optB88-vdW//rev-vdW-DF2 predicts that loss of one N atom from adsorbed HCN to the surface, forming CH* and N*, on Al-terminated Al₃Ta(110) (remark: not checked against measurements) has a reaction energy (each species adsorbed separately) of -0.59 eV.
r2SCAN+rVV10 predicts that the etch step (*O)Si(CH3)3 + HCl(g) → *OH + SiCl(CH3)3(g) (HCl breaking the last Si-O back bond) on α-cristobalite SiO2(101) with 4.9 single silanols per nm² (1.63 nm² cell) (remark: not checked against measurements) has an adsorption energy before reaction (negative if bound) of -0.28 eV, a reaction energy (from the separated reactants to the separated products) of 0.24 eV, a reaction energy (from the separated reactants to the adsorbed products, before desorption) of -0.28 eV and a desorption energy of the gaseous product of 0.51 eV.